{"compound": "Ge", "system": "substitutional chromium atom, 1 of 54 replaced", "method": "HSE06", "net spin moment of the cell [μB]": 2, "largest spin moment on one atom [μB]": 3.101}
{"compound": "LaNiO3", "space_group": "R-3c", "system": "Be substituting for Ni, 12.5% Be", "method": "HSE06", "net spin moment of the cell [μB]": 6, "largest spin moment on one atom [μB]": 1.537}
{"compound": "spinel Cu2GeO4", "system": "selenium atom occupying a copper lattice site, 1 of 8 replaced", "method": "BEEF-vdW", "remark": "not the ground state; doubtful: the moment doesn't fit the electron count, so bands are partly filled on this k-mesh", "net spin moment of the cell [μB]": 6.848, "largest spin moment on one atom [μB]": 0.587}
{"compound": "Hf4S2Se8Zr", "space_group": "P3m1", "system": "tantalum atom occupying a hafnium lattice site (site 4 of 4), 1 of 12 replaced", "method": "rVV10", "remark": "doubtful: the moment doesn't fit the electron count, so bands are partly filled on this k-mesh", "net spin moment of the cell [μB]": 0.578, "largest spin moment on one atom [μB]": 0.216}
{"compound": "RbKSr2I6", "space_group": "R3", "system": "Te substituting for I (site 1 of 2), 1 in 18", "method": "PBEsol", "net spin moment of the cell [μB]": 1, "largest spin moment on one atom [μB]": 0.647}
{"compound": "theta-Al2O3", "system": "arsenic atom occupying an oxygen lattice site (site 1 of 3), 1 of 36 replaced", "method": "r²SCAN+rVV10", "remark": "doubtful: the cell isn't fully relaxed", "net spin moment of the cell [μB]": 1, "largest spin moment on one atom [μB]": 0.334}
{"compound": "orthorhombic MgGeN2", "space_group": "Pna21", "system": "Co substituting for Ge, 25% Co", "method": "mBJ", "net spin moment of the cell [μB]": 5, "largest spin moment on one atom [μB]": 3.065}
{"compound": "ferroelectric LiTaO3", "space_group": "R3c", "system": "Ga substituting for Ta, 25% Ga", "method": "PBEsol+SOC", "net spin moment of the cell [μB]": 1.998, "largest spin moment on one atom [μB]": 0.522, "largest orbital moment on one atom, in size [μB]": 0.003}
{"compound": "LiNbO3-type MgTiO3", "space_group": "R3c", "system": "Ir substituting for Ti, 25% Ir", "method": "PBEsol0", "net spin moment of the cell [μB]": 1, "largest spin moment on one atom [μB]": 0.691}
{"compound": "AsFeO6Sr2", "space_group": "I4/m", "system": "manganese atom occupying an iron lattice site, 1 of 4 replaced", "method": "PBEsol", "remark": "not the ground state; doubtful: the moment doesn't fit the electron count, so bands are partly filled on this k-mesh", "net spin moment of the cell [μB]": 18.49, "largest spin moment on one atom [μB]": 3.764}
{"compound": "Cl6InNa3", "space_group": "R3", "system": "magnesium atom occupying a sodium lattice site (site 3 of 3), 1 of 9 replaced", "method": "r²SCAN+SOC", "net spin moment of the cell [μB]": 0.983, "largest spin moment on one atom [μB]": 0.422, "largest orbital moment on one atom, in size [μB]": 0.000}
{"compound": "Be2Hg2STe3", "space_group": "Pmm2", "system": "neutral sulfur vacancy, 32-atom host supercell", "method": "PBEsol", "remark": "doubtful", "net spin moment of the cell [μB]": 0.400, "largest spin moment on one atom [μB]": 0.057}